Within LDA, a parallel bilayer of WS2 sliding from AbA BcB to AbA CaC stacking (sites lettered from the bottom, anions in capitals) (remark: the same calculation in r2SCAN+rVV10 missed its lab check) is found to have a Frenkel–Kontorova soliton width for a shear wall of 3.94 nm. detachment of the CCHCHCHCH ring from Ni(cyclo[CCHCHCHCH])(NO)* on Ni(111), with the ring and Ni(NO) both remaining adsorbed was studied in RPBE//rev-vdW-DF2 (remark: a ligand is bound by another atom than usual; close to its periodic image, so may depend on the cell's size), where its activation energy from the adsorbed reactant equals 1.17 eV.